Simulation summary

Q: What does r2SCAN+rVV10 with HSE06 band edges give for the NdSe(100)/SrNiF6(11-20) interface (remark: this method failed a lab check: a barrier's change between two metals on one substrate; 4f levels left out)?
A: The Φ_Bn is 0.491 eV and the Φ_Bp is 3.34 eV.

Q: What does r2SCAN+rVV10 with HSE06 band edges give for the Cu3Sn(001)/AlInP2(001) [zincblende (100)] interface (remark: this method failed a lab check: a barrier's change between two metals on one substrate)?
A: The Φ_Bn is 1.31 eV and the Φ_Bp is 0.876 eV.